Calculated properties

crystal	space group	system	theory	remark	result
Mo7N8W	P3m1, No. 156	(0001)-plane biaxial strain: -3%	PBE	-	out-of-plane strain normal to (0001) 1.946 %
Al2NP	P-6m2	-	PBE+D3(BJ)	-	mean atomic volume 16.0 Å³ per atom
BiSbSeTe2	R3m, No. 160	-	SevenNet-l3i5 (machine-learned potential)	doubtful: it includes the strain energy of another functional's geometry	heat of formation -0.24 eV per atom
Cd2HgTe6Zn3	P3m1, No. 156	P3m1 chemical order, 40% hetero-pairs	PBEsol	-	a-axis length 4.432 Å; lattice parameter c 21.97 Å; volumetric mass density 6.164 g cm⁻³; average distance from each atom to its closest neighbor 2.700 Å